DFT results

Q: What does PBEsol on HSE06 geometries give for substitutional La on the Hf site adjacent to an O vacancy in monoclinic HfO2 (charge +2, spin 1/2, on the O site with 3 Hf at a mean 2.08 Å, about C1 symmetry, nucleus: Hf with 7 O at 2.06 to 2.18 Å, 4.34 Å from the atom with the most spin) (remark: the isotropic part lacks core polarization)?
A: The Hf-177 isotropic HFCC is 3.69 MHz and the ¹⁷⁷Hf dipolar HFC A_dip (A∥ = A_iso + 2A_dip) is 1.09 MHz.